DFT results

Task: estimate the PBEsol result for neutral antisite Ga on the Al sublattice (site 2 of 3) in Al<sub>3</sub>Ga<sub>4</sub>ScN<sub>8</sub> (space group Cm) (32-atom cell, from the pure elements).
Answer: formation energy 1.76 eV

Q: What does HSE06 give for NiPdPt<sub>3</sub>Fe<sub>5</sub> (space group P4mm) (remark: doubtful: it includes the strain energy of another functional's geometry)?
A: The formation energy is -0.38 eV atom⁻¹.

Q: What does r²SCAN give for RhIrTa (space group P6<sub>3</sub>/mmc)?
A: The DOS within ~0.4 eV of E<sub>F</sub> is 0.609 states/eV per atom.

Task: estimate the vdW-DF result for Mn<sub>3</sub>NbTi<sub>2</sub> (space group P4/mmm).
Answer: DOS within ~0.4 eV of E<sub>F</sub> 0.890 states/eV per atom, spin polarization ratio near the Fermi energy -35.32 % and largest local spin magnetic moment μ<sub>spin</sub> 1.595 Bohr magnetons